First-principles data

- C4H6O2S2 in P-1: r2SCAN+rVV10 calculated band gap 2.70 eV
- intermetallic TiPt2 in Immm: r²SCAN calculated band gap 0.00 eV
- ZrMoN2 in P63/mmc: HSE06 calculated band gap 0.00 eV
- Ba2TeF2 in I4/mmm: GW (G0W0@HSE06) calculated band gap 4.29 eV
- CsCO2F in P21/m: HSE06 calculated band gap 6.84 eV
- KYC8O8 in P4/mcc: HSE06 calculated band gap 3.71 eV
- PdCrTiO6 in P42nm: r2SCAN+U calculated band gap 0.22 eV
- LaPS in Pnma: HSE06 calculated band gap 0.76 eV
- Li2CaSiO4 in I-42m: HSE06 calculated band gap 7.22 eV
- ZnRh2O4 in Fd-3m: evGW0 calculated band gap 2.56 eV; vs lab value: band gap = 2.2 eV (spinel, approximate value)
- Al3Si2P3 in R3m: HSE06 calculated band gap 1.33 eV
- Zn4O3S in Pmn21: GW (G0W0@HSE06) calculated band gap 3.42 eV
- Ba4Sr2Y3Sb3O18 in P1: HSE06 calculated band gap 5.66 eV
- B2 NiAl in Pm-3m: r²SCAN calculated band gap 0.00 eV; vs lab value: band gap = 0 eV (CsCl structure, metallic, no gap)
- Ta2O3(TeO3)2 in P21/c: HSE06 calculated band gap 4.70 eV
- Na2GeS3 in P21/c: HSE06 calculated band gap 3.68 eV